Calculated properties

crystal, system, method, remark, electronic energy of the doublet relative to the quartet [eV]
gaseous IrF3⁻, "quartet, anion of: iridium trifluoride", B2GP-PLYP-D3(BJ)//ωB97X-D3(BJ), a ground state's spin is unsure, 0.11
gaseous RhBr⁺, "quartet, cation of: rhodium monobromide", ωB97M-V//ωB97X-D3(BJ), "the doublet is spin-contaminated, so the true gap may differ much", 0.27
gaseous Mo(acac)2⁺, "quartet, cation of: bis(acetylacetonato)molybdenum", ωB97M-V//ωB97X-D3(BJ), -, 0.51
gaseous TiCp(NMe2)⁻, "quartet, anion of: (cyclopentadienyl)(dimethylamido)titanium", PBE0-D3(BJ)//ωB97X-D3(BJ), "the doublet is spin-contaminated, so the true gap may differ much; a ground state's spin is unsure; more diffuse functions might bind the anion more", 0.14